First-principles data

r2SCAN shifted to the HSE06 gap gives Am2O6ScTa (P2_1/c, #14) a RI at 589 nm (along b) of 3.23, a RI at 589 nm (vibration direction 56° from a) of 3.16 and a refractive index at 21° from [001] at a wavelength of 589 nm of 3.26. r2SCAN shifted to the HSE06 gap predicts that As2Li8Po (Immm, #71) has a real part of the refractive index for E ∥ a at 589 nm of 2.90, a RI at 589 nm (along b) of 3.07 and a refractive index along the c axis at 589 nm of 2.95. r2SCAN+rVV10 shifted to the HSE06 gap predicts that MoSe2Te4W2 (P-6m2, #187) has an ordinary refractive index at 589 nm of 4.64 and a refractive index along the c axis at 589 nm of 3.69. r2SCAN shifted to the HSE06 gap gives ClGaO2Sr (C2/m, #12) a 589 nm index of refraction with vibration direction nearly normal to (001) of 1.74, a RI at 589 nm (along b) of 1.77 and a RI at 589 nm (vibration direction 8° from a) of 1.78. r2SCAN shifted to the HSE06 gap predicts that CdClO3V (Pnma, #62) has a real part of the refractive index for E ∥ a at 589 nm of 2.13, a RI at 589 nm (along b) of 2.03 and a refractive index along the c axis at 589 nm of 2.03. r2SCAN shifted to the HSE06 gap predicts that Na2BaSiO4 (I-42m) has an ordinary refractive index at 589 nm of 1.67 and a refractive index along the c axis at 589 nm of 1.71. r2SCAN+U+rVV10 shifted to the HSE06 gap predicts that VF3·3H2O (R3m, #160) has an ordinary refractive index at 589 nm of 1.51 and a refractive index along the c axis at 589 nm of 1.45. r2SCAN+rVV10 shifted to the HSE06 gap gives AlK3Sb2 (Ibam, #72) a real part of the refractive index for E ∥ a at 589 nm of 3.33, a RI at 589 nm (along b) of 3.07 and a refractive index along the c axis at 589 nm of 3.27.